{"compound": "Cs2Mo3O10", "space_group": "C2/c, No. 15", "method": "r²SCAN", "elastic constant (C44) [GPa]": 7.0, "elastic constant (C55) [GPa]": 16.8, "elastic constant (C66) [GPa]": 6.3, "elastic constant (C15) [GPa]": -1.7, "elastic constant (C25) [GPa]": -4.4, "elastic constant (C35) [GPa]": 1.0}
{"compound": "BiCdSe2Br", "space_group": "C2/m", "method": "r²SCAN+rVV10 shifted to the HSE06 gap", "refractive index at 589 nm (at 36° from c)": 3.12, "refractive index at 589 nm (at 35° from a)": 3.56, "refractive index at 589 nm (along b)": 3.71}
{"compound": "CoNiPd2As2", "space_group": "Ibam, No. 72", "method": "r²SCAN", "unscreened plasma energy of free electrons [eV]": 3.78, "least unscreened plasma energy over polarisations [eV]": 2.40, "lowest plasmon [eV]": 17.35, "sunlight absorbed by an opaque piece [%]": 46, "daylight through a 10 nm film [%]": 29, "width of hyperbolic range [eV]": 0.00}
{"compound": "Ba2MgPd4As3", "space_group": "P-4m2", "method": "r²SCAN", "volume [Å³/atom]": 21.2}
{"compound": "AgAlSiTe4", "space_group": "I-4", "method": "r²SCAN+rVV10", "electron density of states mass [m_e]": 0.48, "effective density of conduction states at 300 K [per cm³]": 8.3e+18, "distance to the next conduction band [eV]": 0.82, "hole mass [m_e]": 0.66, "hole density of states mass [m_e]": 1.7, "effective density of valence states at 300 K [per cm³]": 5.6e+19}
{"compound": "SrVH2O", "space_group": "I4/mcm", "method": "r²SCAN", "formation energy [eV/atom]": -1.40}
{"compound": "MnS2O6F2", "space_group": "P-3", "method": "r²SCAN+U+rVV10", "electrons per atom (filled shells, Mn 3d)": 5.1, "band centre from the valence band top (filled shells, Mn 3d) [eV]": -1.68, "electrons per atom (filled shells, S 3p)": 1.3, "band centre from the valence band top (filled shells, S 3p) [eV]": -7.34, "electrons per atom (filled shells, O 2p)": 4.9, "band centre from the valence band top (filled shells, O 2p) [eV]": -4.03}
{"compound": "C13H18N8", "space_group": "P-1, No. 2", "method": "r²SCAN+SOC", "valence spin splitting [meV]": 0.00, "valence spin splitting coefficient α [eV Å]": 0.00, "conduction spin splitting [meV]": 0.00, "conduction spin splitting coefficient α [eV Å]": 0.00}